First-principles data

| Crystal | Space group | Case | Method | Remark | Result |
|---|---|---|---|---|---|
| AlSc5N6 | C2/m | - | PBE | - | lowest zone-center optical phonon frequency (negative if imaginary) 161.5 cm⁻¹ |
| hexagonal tungsten silicide | - | W-site Mn, site fraction 1/9 | r²SCAN | - | substitution energy 0.65 eV |
| AlInN2 | R3m | (11-20) surface plane, 5.0 Å thin film | HSE06@PBE | - | electron affinity χ 4.20 eV |
| NiTiSi4 | P4/mmm | - | PBEsol | - | heat of formation -0.45 eV per atom |
| CoPd | R-3m | (10-10) surface, 3.9 Å film | PBE | - | surface energy per unit area 1.71 J m-2 |
| MoN (molybdenum mononitride) | P63/mmc | (11-20) surface plane, 7.1 Å thin film | PBEsol | - | mean NN distance 2.087 angstrom; film thickness t from the outermost nuclear positions 5.549 angstrom; shortest interatomic distance 2.032 angstrom |
| RuSbAs | Pmn21 | Ru-site Mn, doped with 25% manganese, biaxially strained by -1% in the ordered crystal's own (010) plane | PBE | doubtful: the moment doesn't fit the electron count, so bands are partly filled on this k-mesh | net spin magnetisation per cell 1.603 Bohr magnetons; largest local magnetic moment (spin contribution) 1.942 Bohr magnetons |
| SiGe | R-3m | (10-10) surface plane, slab thickness 4.6 Å, H-passivated | r²SCAN | - | ionization potential 5.27 eV |
| ZrAs2 (zirconium diarsenide) | Pnma | (010) surface plane, 7.3 Å thin film | PBEsol | - | electron work function 4.27 eV |
| Au | Im-3m | (110) surface, 4.6 Å film | PBE | - | electronic DOS in a window of about ±0.2 eV centered on the Fermi energy 0.314 states/eV per atom |
| Co2IrTa | P4/mmm | Ir-site Au, site fraction 1/8 | PBE | - | electronic DOS in a window of about ±0.4 eV centered on the Fermi energy 0.860 states/eV per atom |
| β-carborundum | - | (110) surface plane, slab thickness 6.2 Å, H-passivated | rVV10 | - | ionization potential 5.32 eV |
| Ga5P2As2Sb | I-4m2 | (100) surface, 4.0 Å film | PBEsol | - | ionization potential 4.63 eV |
| TaS2 (tantalum disulphide) | - | neutral S antisite on the Ta site in a sheet, supercell size: 36 atoms | PBEsol | - | electron work function 5.22 eV |
| Be4TeO7 | F-43m | Ga substituting for Be, 1 in 16 | SevenNet-l3i5+D3(BJ) (machine-learned potential) | - | substitution energy 1.99 eV |
| Ta3TiC3 | R3m | - | LDA | without LO-TO splitting | highest-frequency Γ mode without LO–TO splitting 711 cm⁻¹ |